Calculated properties

compound, symmetry, functional, result
Rb2Cd2Te2Se, C2/m, r2SCAN+rVV10, electric field gradient Vzz at Te -14.4 ×10²¹ V/m²; asymmetry parameter of the electric field gradient at Te 0.58; electric field gradient Vzz at Se 29.7 ×10²¹ V/m²; asymmetry parameter of the electric field gradient at Se 0.10
tetragonal In2 Ti5 W1, I4/mmm, DFT-r2SCAN, electric field gradient Vzz at W 25.8 ×10²¹ V/m²; asymmetry parameter of the electric field gradient at W 0.01; electric field gradient Vzz at In -7.25 ×10²¹ V/m²; asymmetry parameter of the electric field gradient at In 0.02; In quadrupolar coupling constant CQ (absolute value) 135 MHz; highest zero-field quadrupole resonance frequency of the In nuclei 22.6 MHz